Computed values

crystal, space group, theory, mean Bader charge on magnesium atoms [e], mean Bader charge on gallium atoms [e], mean Bader charge on aluminum atoms [e]
monoclinic MgGa6Al5, C2/m, DFT-r2SCAN, 1.56, -0.51, 0.31